{"compound": "amorphous HfO2 with 6.7 OH per nm²", "system": "HfCl4 adsorbed on a full inhibitor layer of acetylacetone (enol) (bound by Hacac + OH* → C5H7O2* + H2O; 3.3 per nm²), less one molecule per cell,, 1.19 nm² cell", "method": "ωB97M-V//r2SCAN+rVV10", "remark": "not checked against measurements; one patch of a glass that a learned potential made", "E_ads of the molecule (negative = bound) [eV]": -1.62}